Calculated properties

[GGA-PBEsol] alpha-Al2O3 (R-3c), based on the r2SCAN crystal structure (remark: on the structure from r²SCAN, of the electrons alone, at long wavelengths): refractive index (RI) = 1.81, double refraction = 0.00946 [measured: refractive index 1.76 (sapphire, visible), size of the birefringence 0.008 (corundum, single crystal, visible)]
[r²SCAN] malayaite (CaSnSiO5), r2SCAN-D4 optimized structure (remark: of the electrons alone, at long wavelengths): refractive index (RI) = 1.79, double refraction = 0.0478 [measured: refractive index 1.784 (malayaite, at 589 nm, single value given for biaxial mineral)]
[r2SCAN+D3] diamond (C) (remark: of the electrons alone, at long wavelengths): refractive index (RI) = 2.40, double refraction = 0.000 [measured: refractive index 2.42 (diamond, at 514.5 nm); C (graphite, P63/mmc): size of the birefringence 0.5 (single crystal)]
[BLYP] B1 LiBr (remark: of the electrons alone, at long wavelengths): refractive index (RI) = 1.80, double refraction = 0.000 [measured: refractive index 1.784 (at 589 nm, 298 K)]